Calculated properties

Q: What does HSE06 give for an O vacancy near the interface of GeO2 on Ge(110) (5.2 Å into the amorphous GeO2 from interface 1, at a site bonded to 2 Ge) (remark: one site in one model; one charge is only metastable; a charge may be bound only by the small cell; this method missed its lab check)?
A: The thermodynamic transition level ε(0/-2) relative to the Ge valence band maximum is 0.81 eV, the thermodynamic transition level (0/-2), energy below the conduction band minimum of Ge is -0.14 eV, the ε(0/-2) − E$_{VBM}$, a-GeO$_{2}$ is 4.10 eV and the trap level (0/-2) below E$_{C}$ of a-GeO$_{2}$ is 1.09 eV.

Task: estimate the HISS result for an O vacancy near the interface of HfO2 on Ge(001) (0.2 Å into the amorphous HfO2 from interface 2, the lower (001) face of Ge against HfO2, at a site bonded to 2 Ge + 1 Hf) (remark: one site in one model; one charge is only metastable; includes a wider rearrangement of the stack; the same calculation in HSE06 missed its lab check).
Answer: thermodynamic transition level ε(0/-1) relative to the Ge valence band maximum 1.90 eV and thermodynamic transition level ε(0/-2) relative to the Ge valence band maximum 1.49 eV

Task: estimate the TASK result for an O vacancy near the interface of Al2O3 on Ge(001) (0.6 Å into the amorphous Al2O3 from interface 2, the lower (001) face of Ge against Al2O3, at a site bonded to 1 Al + 2 Ge) (remark: one site in one model; one charge is only metastable; the same calculation in HSE06 missed its lab check).
Answer: thermodynamic transition level ε(0/-1) relative to the Ge valence band maximum 1.56 eV